Calculations on antisite Na on the Er sublattice in ErNaS2 (R-3m) (at the allowed chemical potentials that minimize its formation energy) with r2SCAN with HSE06 band edges yield a formation energy with Fermi level in mid gap of -0.01 eV.
With HSE06, we obtain for the (100) face of ZnMgS2 (Pmc21) (MgS-terminated, with ZnS beneath, from the bulk band edges) an ionization potential of 6.62 eV.
With CCSD(T) embedded in RPA+, we obtain for Cr_i diffusion in α-quartz silicon dioxide (neutral charge state, unpaired electrons: 4) (remark: r2SCAN's value in the smaller cell, where this and the later corrections are taken, differs from the larger cell's by 0.24 eV; this method missed its lab check) a migration barrier (along [0 0 1]) of 1.07 eV.
With r2SCAN with HSE06 band edges, we obtain for C on Sb's site in half-Heusler NbRuSb (F-43m) (in the growth that favours it most) a formation energy with Fermi level in mid gap of 5.57 eV.